First-principles data

CaRhPtAl5 (space group Imm2) by r2SCAN → formation energy per atom -0.79 eV atom⁻¹
scandium cobalt gallium carbide (ScCo2GaC) (space group Cmcm) by r2SCAN → formation energy per atom -0.29 eV atom⁻¹
CrPd2Au6 (space group C2/m) by r2SCAN → formation energy per atom -0.11 eV atom⁻¹
silver vanadium iodide (AgVI3) (space group R-3) by r²SCAN+U+rVV10 → formation energy per atom -0.55 eV atom⁻¹
cesium americium telluride (CsAmTe2) (space group R-3m) by r²SCAN+rVV10 → formation energy per atom -1.44 eV atom⁻¹
CsPO2N2H4 (space group P43212) by r2SCAN → formation energy per atom -1.16 eV atom⁻¹
natrochalcite-type Mo2Ni2NaO10H3 by r²SCAN+U → formation energy per atom -1.66 eV atom⁻¹
Sc-Co-In compound ScCoIn5 (space group P4/mmm) by r2SCAN → formation energy per atom -0.23 eV atom⁻¹
sodium gadolinium tantalum oxide (NaGd2TaO6) (space group P21/c) by r2SCAN → formation energy per atom -3.31 eV atom⁻¹
radium vanadium fluoride (Ra2VF6) (space group P21/c) by r²SCAN+U → formation energy per atom -3.70 eV atom⁻¹
zirconium cobalt arsenide (Zr2CoAs) (space group Amm2) by r2SCAN → formation energy per atom -0.81 eV atom⁻¹
cesium ruthenium fluoride (Cs3RuF7) (space group P4/mbm) by r2SCAN → formation energy per atom -2.66 eV atom⁻¹
Eu-Dy-Pd-In compound EuDyPd2In4 (space group Amm2) by r2SCAN → formation energy per atom -0.73 eV atom⁻¹
manganese boride (Mn3B4) (space group Immm) by r2SCAN → formation energy per atom -0.39 eV atom⁻¹ [experimental value: formation enthalpy -0.35 eV/atom (orthorhombic, 298 K)]
C8H9NO3 (space group P-1) by r²SCAN+rVV10 → formation energy per atom -0.34 eV atom⁻¹
UCsTeO6 (space group Imma) by r2SCAN → formation energy per atom -2.31 eV atom⁻¹